Task: estimate the HSE06 hybrid DFT result for a N–vacancy defect pair (N$_\text{O}$–V$_\text{In}$) in c-diindium trioxide (on the In site with 6 O neighbours at a mean 2.19 Å, net spin 1 μB at charge +1 and 2 μB at charge 0, in a metastable form at charge +1) (remark: one charge is never the lowest (negative U); the host also self-traps holes; such energies were too low in their lab check).
Answer: vertical photoluminescence energy for hole capture at charge 0 0.47 eV

Task: estimate the HISS result for Ca on Ga's site next to a vacancy of Ga in wurtzite GaN (P63mc) (net spin 1 μB at charge +1 and 0 μB at charge 0) (remark: the same atoms are lower as another defect; such values missed their lab check).
Answer: photon energy of vertical emission on electron capture at charge +1, if radiative 1.90 eV, vertical photoionisation energy for electron release from charge state 0 3.43 eV, vertical photoluminescence energy for hole capture at charge 0 0.63 eV and vertical absorption energy for exciting a valence band electron to the defect at charge +1 2.16 eV

Task: estimate the DD-r²SCAN result for Ga on Si's site next to vanadium (V, which isn't a vacancy) on Si's site in 4H-SiC (P63mc) (on the hexagonal site of Si and the quasi-cubic site of Si, net spin 1 μB at charge -1 and 2 μB at charge -2) (remark: the pair isn't bound at some charges; such values missed their lab check).
Answer: photon energy of vertical emission on electron capture at charge -1, if radiative 0.46 eV, vertical photoionisation energy for electron release from charge state -2 1.24 eV, vertical photoluminescence energy for hole capture at charge -2 2.26 eV and vertical absorption energy for exciting a valence band electron to the defect at charge -1 3.04 eV

Q: What does DD-r²SCAN give for Ga replacing Zr in monoclinic zirconium(IV) oxide (net spin 3 μB at charge +2 and 2 μB at charge +1) (remark: the same atoms are lower as another defect; such values missed their lab check)?
A: The photon energy of vertical emission on electron capture at charge +2, if radiative is 4.05 eV.

Q: What does HISS give for a Ge–vacancy defect pair (Ge$_\text{Al}$–V$_\text{N}$) in w-aluminium nitride (net spin 0 μB at charge +2 and 1 μB at charge +1) (remark: such values missed their lab check)?
A: The photon energy of vertical emission on electron capture at charge +2, if radiative is 1.91 eV, the vertical photoionisation energy for electron release from charge state +1 is 4.05 eV, the vertical photoluminescence energy for hole capture at charge +1 is 2.57 eV and the vertical absorption energy for exciting a valence band electron to the defect at charge +2 is 4.71 eV.

Q: What does r2SCAN meta-GGA give for an O–vacancy defect pair (O$_\text{N}$–V$_\text{N}$) in beta-trisilicon tetranitride (P6$_{3}$/m) (on the N site with 3 Si neighbours at a mean 1.73 Å and the N site with 3 Si neighbours at a mean 1.74 Å, net spin 0 μB at charge 0 and 1 μB at charge -1, in a metastable form at charge 0) (remark: such energies were too low in their lab check)?
A: The photon energy of vertical emission on electron capture at charge 0, if radiative is 1.16 eV, the vertical photoionisation energy for electron release from charge state -1 is 3.32 eV, the vertical photoluminescence energy for hole capture at charge -1 is 1.67 eV and the vertical absorption energy for exciting a valence band electron to the defect at charge 0 is 3.82 eV.

Task: estimate the DD-r²SCAN result for a C–Si defect pair (C$_\text{O}$–Si$_\text{Hf}$) in monoclinic hafnium(IV) oxide (on the O site with 4 Hf neighbours at a mean 2.20 Å, net spin 0 μB at charge +2 and 1 μB at charge +1, in a metastable form at charge +2) (remark: it has rearranged away from the named sites; one charge is never the lowest (negative U); the host also self-traps holes; such values missed their lab check).
Answer: vertical photoluminescence energy for hole capture at charge +1 1.40 eV and vertical absorption energy for exciting a valence band electron to the defect at charge +2 4.01 eV

Q: What does r2SCAN meta-GGA give for C replacing O in hexagonal lanthanum sesquioxide (net spin 0 μB at charge +6 and 1 μB at charge +5, in a metastable form at charge +6) (remark: one charge is never the lowest (negative U); an unsure charge correction; such energies were too low in their lab check)?
A: The photon energy of vertical emission on electron capture at charge +6, if radiative is 0.79 eV.

Task: estimate the HSE06 hybrid DFT result for a vacancy–O defect pair (V$_\text{Ge}$–O$_\text{i}$) in diamond-cubic germanium (net spin 0 μB at charge 0 and 1 μB at charge -1) (remark: such energies were too low in their lab check).
Answer: photon energy of vertical emission on electron capture at charge 0, if radiative 0.35 eV, vertical photoionisation energy for electron release from charge state -1 0.57 eV, vertical photoluminescence energy for hole capture at charge -1 0.22 eV and vertical absorption energy for exciting a valence band electron to the defect at charge 0 0.44 eV

Q: What does HSE06 hybrid DFT give for a Fe–H defect pair (Fe$_\text{Ga}$–H$_\text{i}$) in β-gallium sesquioxide (C2/m) (on the Ga site with 6 O neighbours at a mean 2.00 Å, net spin 5 μB at charge +1 and 4 μB at charge 0, in a metastable form at charge +1) (remark: the host also self-traps holes; such energies were too low in their lab check)?
A: The vertical photoluminescence energy for hole capture at charge 0 is 2.05 eV and the vertical absorption energy for exciting a valence band electron to the defect at charge +1 is 4.04 eV.

Task: estimate the DD-r²SCAN result for As on Si's site next to As on Si's site in diamond cubic Si (Fd-3m) (net spin 1 μB at charge +1 and 0 μB at charge 0) (remark: it has rearranged away from the named sites; the pair isn't bound at some charges; such values missed their lab check).
Answer: photon energy of vertical emission on electron capture at charge +1, if radiative 0.21 eV, vertical photoionisation energy for electron release from charge state 0 1.01 eV, vertical photoluminescence energy for hole capture at charge 0 0.13 eV and vertical absorption energy for exciting a valence band electron to the defect at charge +1 0.94 eV

Task: estimate the HSE06 hybrid DFT result for an interstitial Ag atom in alpha-aluminum(III) oxide (net spin 1 μB at charge +2 and 0 μB at charge +1) (remark: the same atoms are lower as another defect; such energies were too low in their lab check).
Answer: photon energy of vertical emission on electron capture at charge +2, if radiative 4.85 eV, vertical photoionisation energy for electron release from charge state +1 7.44 eV, vertical photoluminescence energy for hole capture at charge +1 0.67 eV and vertical absorption energy for exciting a valence band electron to the defect at charge +2 3.27 eV

Q: What does r2SCAN meta-GGA give for C on O's site in HfZrO4 (Pc) (on the O site with 2 Hf + 2 Zr neighbours at a mean 2.19 Å, and after taking an electron on the O site with 2 Hf + 2 Zr neighbours at a mean 2.19 Å, net spin 0 μB at charge +4 and 1 μB at charge +3, in a metastable form at charge +3) (remark: it has rearranged away from the named sites; the host also self-traps holes; such energies were too low in their lab check)?
A: The vertical photoluminescence energy for hole capture at charge +3 is 2.24 eV.

Task: estimate the r2SCAN meta-GGA result for Si replacing Y in cubic yttrium sesquioxide (on the Y site with 6 O neighbours at a mean 2.28 Å, net spin 0 μB at charge -1 and 1 μB at charge -2, in a metastable form at charge -1) (remark: it has rearranged away from the named sites; the host also self-traps holes; such energies were too low in their lab check).
Answer: vertical photoluminescence energy for hole capture at charge -2 3.02 eV

Q: What does DD-r²SCAN give for Co on Zn's site in zinc-blende ZnS (F-43m) (net spin 3 μB at charge 0 and 2 μB at charge -1) (remark: such values missed their lab check)?
A: The photon energy of vertical emission on electron capture at charge 0, if radiative is 0.38 eV, the vertical photoionisation energy for electron release from charge state -1 is 0.93 eV, the vertical photoluminescence energy for hole capture at charge -1 is 3.00 eV and the vertical absorption energy for exciting a valence band electron to the defect at charge 0 is 3.55 eV.

Task: estimate the HISS result for vanadium replacing B in boron nitride (F-43m) (net spin 2 μB at charge 0 and 3 μB at charge -1) (remark: such values missed their lab check).
Answer: photon energy of vertical emission on electron capture at charge 0, if radiative 0.18 eV, vertical photoionisation energy for electron release from charge state -1 1.31 eV, vertical photoluminescence energy for hole capture at charge -1 5.34 eV and vertical absorption energy for exciting a valence band electron to the defect at charge 0 6.47 eV

Task: estimate the HSE06 hybrid DFT result for Co replacing Ti in tetragonal strontium titanium trioxide (net spin 2 μB at charge +1 and 1 μB at charge 0) (remark: the same atoms are lower as another defect; the spin is unsure; depends on the cell's size; may include a distortion of the host itself; such energies were too low in their lab check).
Answer: photon energy of vertical emission on electron capture at charge +1, if radiative 2.06 eV and vertical absorption energy for exciting a valence band electron to the defect at charge +1 1.30 eV

Task: estimate the HSE06 hybrid DFT result for a Ga-on-As antisite defect in zinc-blende gallium monoarsenide (F-43m) (net spin 0 μB at charge 0 and 1 μB at charge -1) (remark: the spin is unsure; such energies were too low in their lab check).
Answer: photon energy of vertical emission on electron capture at charge 0, if radiative 0.45 eV, vertical photoionisation energy for electron release from charge state -1 1.09 eV, vertical photoluminescence energy for hole capture at charge -1 0.26 eV and vertical absorption energy for exciting a valence band electron to the defect at charge 0 0.90 eV

Task: estimate the DD-r²SCAN result for Tc on Ti's site in rutile TiO2 (P42/mnm) (net spin 1 μB at charge +2 and 2 μB at charge +1) (remark: depends on the cell's size; such values missed their lab check).
Answer: photon energy of vertical emission on electron capture at charge +2, if radiative 1.18 eV and vertical photoionisation energy for electron release from charge state +1 2.95 eV

Task: estimate the DD-r²SCAN result for S replacing O in rutile tin(IV) oxide (P4$_{2}$/mnm) (net spin 1 μB at charge +5 and 0 μB at charge +4) (remark: one charge is never the lowest (negative U); the same atoms are lower as another defect; it has rearranged away from the named sites; an unsure charge correction; such values missed their lab check).
Answer: photon energy of vertical emission on electron capture at charge +5, if radiative 1.08 eV and vertical absorption energy for exciting a valence band electron to the defect at charge +5 2.91 eV

Task: estimate the r2SCAN meta-GGA result for Au on Si's site in zinc-blende SiGe (F-43m) (an ordered alloy, net spin 1 μB at charge 0 and 0 μB at charge -1) (remark: the spin is unsure; such energies were too low in their lab check).
Answer: photon energy of vertical emission on electron capture at charge 0, if radiative 0.34 eV, vertical photoionisation energy for electron release from charge state -1 0.46 eV, vertical photoluminescence energy for hole capture at charge -1 0.31 eV and vertical absorption energy for exciting a valence band electron to the defect at charge 0 0.43 eV

Q: What does HSE06 hybrid DFT give for Au on Ga's site in CuAu-I ordered InGaAs2 (P-4m2) (net spin 0 μB at charge 0 and 1 μB at charge -1) (remark: the spin is unsure; such energies were too low in their lab check)?
A: The photon energy of vertical emission on electron capture at charge 0, if radiative is 0.24 eV, the vertical photoionisation energy for electron release from charge state -1 is 0.40 eV, the vertical photoluminescence energy for hole capture at charge -1 is 0.23 eV and the vertical absorption energy for exciting a valence band electron to the defect at charge 0 is 0.39 eV.

Q: What does r2SCAN meta-GGA give for a substitutional Na impurity in carbon (Fd-3m) (net spin 2 μB at charge -1 and 1 μB at charge -2) (remark: the spin is unsure; such energies were too low in their lab check)?
A: The photon energy of vertical emission on electron capture at charge -1, if radiative is 0.73 eV, the vertical photoionisation energy for electron release from charge state -2 is 0.82 eV, the vertical photoluminescence energy for hole capture at charge -2 is 3.53 eV and the vertical absorption energy for exciting a valence band electron to the defect at charge -1 is 3.62 eV.

Task: estimate the HISS result for C on N's site in Si2N2O (Cmc21) (net spin 0 μB at charge +1 and 1 μB at charge 0) (remark: such values missed their lab check).
Answer: photon energy of vertical emission on electron capture at charge +1, if radiative 6.08 eV and vertical absorption energy for exciting a valence band electron to the defect at charge +1 1.35 eV

Task: estimate the HSE06 hybrid DFT result for a vacancy of Si next to interstitial H in α-quartz SiO2 (P3221) (net spin 1 μB at charge 0 and 0 μB at charge -1, in a metastable form at charge -1) (remark: such energies were too low in their lab check).
Answer: photon energy of vertical emission on electron capture at charge 0, if radiative 1.53 eV, vertical photoionisation energy for electron release from charge state -1 5.92 eV, vertical photoluminescence energy for hole capture at charge -1 1.90 eV and vertical absorption energy for exciting a valence band electron to the defect at charge 0 6.30 eV